DFT results

CHGNet 0.3.0 (machine-learned potential) run on copper germanium sulfide (Cu2GeS3) (Imm2), +2.4% uniaxial deformation along [001] finished: volume per atom = 19 Å3/atom
r2SCAN meta-GGA run on Tl2LaAcSe4 (P2/m) finished: calculated Eg = 2.1 eV